First-principles data

According to HSE, Zn4Mg2Se5S (space group P1) has a calculated band gap Eg of 2.68 eV.

According to GGA-PBEsol, ordered Mg0.75Cd0.25F2 (space group Cmmm) (+1.5% biaxial strain in the (100) plane) (remark: without LO-TO splitting) has a highest-frequency Γ mode without LO–TO splitting of 489 1/cm.

According to BEEF-vdW, CoSc2Mg2 (space group I4/mmm) has a net magnetization of 0.13 μ_B/atom.

At the GGA-PBEsol level, ordered CdS0.25Se0.5Te0.25 (space group Pmm2) (at 2 GPa) shows a volume of 27.7 Å³/atom.